Simulation summary

Calculations on the N_O–Zn_In center in bixbyite In2O3 (q = -1, S = 1/2, 6-fold coordinated In site with a mean O–In distance of 2.19 Å, approximate C1 symmetry) with hybrid DFT (HSE06) yield a combined contribution of all indium atoms to the net spin magnetisation of -0.02 electrons, a combined contribution of all nitrogen atoms to the net spin magnetisation of 0.89 electrons, a combined contribution of all oxygen atoms to the net spin magnetisation of 0.11 electrons and a combined contribution of all zinc atoms to the net spin magnetisation of 0.02 electrons.